Simulation summary

compound, system, functional, remark, result
amorphous oxide of In and Zn in the atomic ratio 1:2, "Zn atom (bonded to 5 O at 2.00 to 2.30 Å), quenched, defect-free, sample ID 2", HSE06 on r2SCAN geometries, such values missed their lab check; a learned potential made the glass, ⁶⁷Zn quadrupolar coupling constant C_Q 17.1 MHz
β-silicon nitride, "substitutional Nb impurity at the Si site (Nb_Si), N↑ − N↓ equivalent to 1 μB at q = -2 and 0 μB at q = -3", HISS, one charge is never the lowest (negative U); one vibration describes it poorly; such values missed their lab check, "S (q = -2, from the q = -3 geometry) 39; effective phonon energy at charge -2, -2/-3 configuration coordinate 53 meV; S (q = -3, from the q = -2 geometry) 19; effective phonon energy at charge -3, -2/-3 configuration coordinate 43 meV"
atomic Cl adsorbed on α-quartz SiO2(0001) with 9.7 geminal silanols per nm², coverage 0.70 per nm², r2SCAN+rVV10, -, Bader net charge on the adsorbed molecule or its fragments -0.16 e; vacuum level shift ΔE_vac due to adsorption 0.13 eV; absolute value of the Hirshfeld magnetic moment on the adsorbate 0.75 Bohr magnetons
low-density a-InGaZnO4 (ρ = 4.75 g/cm³), "O atom (bonded to 1 In, 1 Ga and 1 Zn; 3.20 Å from the defect) at interstitial H (charge -1; as H on metal; nearest metals Zn at 1.7 Å, In at 2.1 Å, Zn at 2.9 Å, In at 2.9 Å and Ga at 3.3 Å)", DFT-r2SCAN, "not checked against measurements; a learned potential made the glass; usually not the lowest form at this charge; without the cell's charged background, about 0.2 eV higher per unit of positive charge; with the core hole its sign may differ", "initial-state chemical shift of the O 1s binding energy from its mean in the defect-free film 0.34 eV; O 1s binding energy shift without final-state effects, relative to the same atom in the absence of the defect -0.11 eV"
gas-phase ion-pair formation e⁻ + Ti(iPr)Cl3 → TiCl3⁻ + iPr⁺ + e⁻, -, r2SCAN-D4//ωB97X-D3(BJ), not checked against measurements, thermochemical threshold at 0 K 7.63 eV
gaseous Al2(C7H13N2)2(Me)4 in the saturated vapor over solid Al2(C7H13N2)2(Me)4 (C7H13N2 has SMILES CC(C)[N-]C1=NCCC1), "molecular solid crystallizing in P21/c, primitive cell containing 2 formula units", rev-vdW-DF2, "this method missed its lab check on differences between like compounds; melting and decomposition are ignored; this method overstates metal-organics' vapor pressures, on average over tenfold; this functional's sublimation energies depend on the pseudopotentials", mole fraction x at the 1 Torr vapor-pressure temperature 0.00040
α-gallium(III) oxide, "substitutional F impurity at the O site (F_O), +1 charge state, 1 × 10²⁰ defects per cm³, at 300 K within the relaxation time approximation, excluding scattering by free carriers", PBEsol (partly with r2SCAN force constants) + T-matrix and Boltzmann transport, the same calculation in r2SCAN missed its lab check on dopants that give free carriers; the defect's scattering is probably a little low, phonon frequency at 50% thermal conductivity accumulation 2.5 THz; phonon mean-free-path threshold below which 50% of heat conduction occurs 65 nm
Si(100)-(2×1):Cl with one Cl on each dimer atom, "etch step (*Ge)(*Si)(*SiCl)SiCl → the surface without it + SiCl2(g) (SiCl2 leaving, with its neighbour's Cl; Ge in place of one of the site's Si neighbours), cell area 1.18 nm²", rev-vdW-DF2//r2SCAN+rVV10, not checked against measurements; for the first to leave a perfect terrace, surface reaction energy before product desorption 4.08 eV
aqueous cleavage of the Si-O bond of Si(CH3)2-O in the ring Si(CH3)2O(SiH2O)2 (a cluster model of a low-k organosilicate) by OH⁻, "3 extra explicit H2O, [etchant] = 1 M, associative pathway", LC-ωPBE-D3(BJ)/SMD//B3LYP-D4, this method missed its lab check, ΔG of the reactant complex vs. separated reactants (25 °C) 37.3 kJ mol⁻¹; free energy of the Si–O bond-forming transition state TS1 relative to the isolated reactants at 25 °C 66.0 kJ mol⁻¹; free energy of the adduct intermediate relative to the isolated reactants at 25 °C 49.0 kJ mol⁻¹; Gibbs free energy of TS2 (Si–O bond cleavage) relative to the separated reactants at 25 °C 54.0 kJ mol⁻¹; Gibbs free energy change from the separated reactants to the product complex at 25 °C -15.8 kJ mol⁻¹
amorphous HfO2 with 6.7 OH per nm², "reaction O-H* + Si(nPr)(OMe)3 → O-Si(nPr)(OMe)2* + MeOH (Si(nPr)(OMe)3 = trimethoxy(propyl)silane), 1.19 nm² cell", HSE06-D3(BJ)//r2SCAN+rVV10, not checked against measurements; one patch of a glass that a learned potential made; other bonds change too, energy of the adsorbed products relative to the separated reactants -1.73 eV; reaction energy from the separated reactants to the separated products -0.94 eV; gaseous product desorption energy 0.79 eV
gas-phase reaction BH2(nPr) → BH3 + propene, -, CCSD(T)//PBE0-D3(BJ), not checked against measurements, enthalpy of reaction at 298 K 123.7 kJ mol⁻¹
bare Mo(110) versus amorphous SiO2 with 4.1 OH per nm², "initial uptake of Mo(CO)6 after the inhibitor CF3COOH (100 Pa; a full layer wherever it stays), precursor at 10 Pa", transition-state theory on optB88-vdW//r2SCAN+rVV10 (no better than guessing on published processes), "r2SCAN+rVV10 missed its lab check on sticking probabilities; first steps on ideal surfaces, not a film's selectivity; one patch of a glass that a learned potential made; the limits are for a further step that takes 1 s or no time; the slab has a lower form; this approach missed its lab check on selectivity; uptake on Mo(110) is rough", "log10 uptake-rate ratio, Mo(110) over SiO2, at 150 °C (lower bound) -11.1; orders of magnitude by which uptake on Mo(110) is faster than on SiO2 at 150 °C, upper limit -6.3"
substitutional N on the Se site in freestanding 1T-SnSe2 monolayer, -, DFT-HSE06, not checked against measurements, formation enthalpy of the neutral defect with respect to N2(g) and Se(s) 3.05 eV
clean TiN(100) surface, "reaction WCl5 → WCl4* + Cl* at a full inhibitor layer of acetylacetone (enol) (bound by Hacac → C5H7O2* + ½ H2; 3.4 per nm²), supercell area of 1.78 nm²", r2SCAN+rVV10, -, d(W–Cl) of the reacting pair at the TS 3.16 angstrom; d(Cl–Ti) of the reacting pair at the TS 2.43 angstrom
amorphous oxide of Ga and Zn in the atomic ratio 2:1, "O atom (bonded to 2 Ga and 1 Zn at 1.81 to 1.96 Å), quenched, defect-free, sample ID 1", LAK on r2SCAN geometries, such values missed their lab check; a learned potential made the glass, ¹⁷O quadrupolar coupling constant C_Q 4.85 MHz
transition state of the gas-phase ligand exchange Rh(acac)(cod) + Zn(C2H5)2 → Rh(C2H5)(cod) + Zn(C2H5)(acac), "singlet path; acac: acetylacetonate, cod: 1,5-cyclooctadiene", ωB97X-D3(BJ), -, interatomic distance R(Rh-O) of the cleaving bond 2.08 angstrom; bond order (Mayer) of the Rh–O bond undergoing cleavage 0.43; interatomic distance R(Zn-C) of the cleaving bond 2.04 angstrom; bond order (Mayer) of the Zn–C bond undergoing cleavage 0.74; r_Rh–C (forming bond) 2.48 angstrom; forming-bond Rh-C Mayer BO 0.29
the gas-phase dissociation RuH2Cl2⁻ → RuHCl2 + H⁻, -, ωB97M-V//ωB97X-D3(BJ), not checked against measurements, 0 K dissociation energy 4.43 eV
gas-phase reaction MoO2(Me-amd)2 + H2 → MoO2H(Me-amd) + HMe-amd, "Me-amd: N,N'-dimethylacetamidinato", r2SCAN-D4//PBE0-D3(BJ), not checked against measurements, "one-step enthalpic barrier at 298 K, measured from the isolated reactants 95.8 kJ mol⁻¹"
an isolated pair of neutral Rh and Te atoms, "lowest electronic state found, head-on collision, by centre-of-mass energy", scalar-relativistic PBE0, not checked against measurements, classical turning point at 1 eV 1.908 angstrom; classical turning point at 3 eV 1.835 angstrom; classical turning point at 10 eV 1.679 angstrom; classical turning point at 30 eV 1.478 angstrom; classical turning point at 100 eV 1.220 angstrom; classical turning point at 300 eV 0.969 angstrom
zinc-blende-type Al0.75Sc0.25N alloyed with B at a cation fraction of 4.17%, "fully relaxed, single Al34Sc12B2N48 SQS", HSE06 on r2SCAN+rVV10 geometries, not checked against measurements, energy above the wurtzite phase 96.1 meV per formula unit
aqueous complexation equilibrium Cu(H2O)4⁺ + C4H13N3 = Cu(C4H13N3)(H2O)⁺ + 3 H2O, "ligand, in any protonation state: diethylenetriamine", ωB97M-V/SMD//B3LYP-D4 with 12 explicit outer waters, this method missed its lab check; the method's mean absolute error on like measurements is 1.8 log units, log K for binding at 25 °C 9.5; standard reaction Gibbs energy at 25 °C -54.3 kJ mol⁻¹
6.9 Si atoms per nm² between two CsCl-type NiAl(110) crystals, "stack given from the bottom upwards, close-packed rows aligned", DFT-r2SCAN, an idealized interface; a lower structure may exist, mean net Bader charge on interlayer Si -0.05 e; minimum Si-Al distance 2.68 angstrom; minimum Si-Ni distance 2.32 angstrom
isolated neutral Ti–Kr diatomic system, "for the lowest state found, signed by the polarity of the krypton end", scalar-relativistic r2SCAN, -, μ(R = 2 Å) 1.97 D; μ(R = 2.2 Å) 2.26 D; μ(R = 2.4 Å) 2.25 D; μ(R = 2.6 Å) 2.05 D; μ(R = 2.8 Å) 1.73 D; μ(R = 3 Å) 1.37 D
Sc/Si-terminated ScSi(010) surface with a layer of adsorbed NH3 (lattice parameters c < a < b), A = 1.16 nm², rev-vdW-DF2, the program warned about an electronic state, Φ at 5.2 adsorbates per nm² 2.45 eV; average Bader charge per adsorbate at a coverage of 5.2 nm⁻² -0.16 e; Φ at 6.9 adsorbates per nm² 2.54 eV; average Bader charge per adsorbate at a coverage of 6.9 nm⁻² -0.18 e; Φ at 7.7 adsorbates per nm² 2.52 eV; average Bader charge per adsorbate at a coverage of 7.7 nm⁻² -0.18 e
gaseous CoMe2⁻, anion of: dimethylcobalt, ωB97M-V//ωB97X-D3(BJ), -, spin multiplicity of the ground state 3
baddeleyite (zirconium dioxide), "substitutional Be impurity at the Zr site (Be_Zr), ground-state structure at each charge state q", DD-r2SCAN, not checked against measurements, "lowest diagonal component of the elastic dipole tensor in its principal axes, for charge state -2 and a Fermi level at the valence band edge (positive if it swells the crystal) -2.2 eV; P2 (principal elastic dipole components ordered P1 ≤ P2 ≤ P3, positive = expansive), q = -2, EF = E_VBM 3.6 eV; largest principal value of the elastic dipole tensor in charge state -2 with the Fermi level at the VBM (positive for lattice expansion) 11.6 eV"
Ag_Ru in Ru(10-10) (site depth 4.6 Å), -, rev-vdW-DF2, this method missed its lab check on pure metals, "E_sub (Ag replacing Ru, solid Ag and Ru as references) 1.73 eV"
gas-phase reaction Al(CH3CH(CH2)CH3)I2 → Al(CH3)I2 + CH3CHCH2, -, ωB97M-V//PBE0-D3(BJ), not checked against measurements, enthalpy of reaction at 298 K 81.9 kJ mol⁻¹
the reaction CH3CHCHC* → CH2CHCHC* + H* on Al/Rh-terminated RhAl(110), -, RPBE//rev-vdW-DF2, "the barrier may be far too high, as the path may not begin at the reactant's lowest pose", "intrinsic activation energy of the surface step, from the adsorbed reactant 0.89 eV"
P_Ta defect at a depth of 0.6 Å in N-terminated ε-TaN(10-11), off-site relaxation of P, rev-vdW-DF2, "this method missed its lab check on pure metals; reference state: metastable, as a structure with a displaced host atom lies lower", "E_seg (vs. equivalent site 3.7 Å deep, negative when this site is preferred) -4.35 eV"
polar orthorhombic (Pca21) ZrO2 with Sm on 12.5% of the cation sites and compensating vacancies on 3.12% of the O sites, "fully relaxed, single Zr28Sm4O62 SQS", r2SCAN+rVV10, not checked against measurements; a more distorted form of the stress-free polar phase is lower, average high-frequency dielectric constant ε∞ 4.89
amorphous Na2Si2O5, "reaction Na-O + H2O → Na-OH + H-O of one molecule with one Na-O bond, at one 2.23 Å bond picked as typical, with the attacked Na bonded to 5 O, and the leaving O to 1 Si and 3 Na at angles of 97°, 97° and 134° to the bond", r2SCAN on r2SCAN+rVV10 geometries, "barely checked against measurements; a learned potential made the glass; other bonds change too; probably about 0.2 eV too low, to judge by coupled cluster on molecules; the search is unsure in glasses with a metal; the attacked bond doesn't fully break", reaction barrier measured from the free molecule and the empty glass 0.76 eV